Calculated properties

Compound	Space group	System	Theory	Largest spin moment on one atom [μB]
CdMn4Se4Te	Cm, monoclinic	using the CdZn4Se4Te cell parameters	HISS	4.535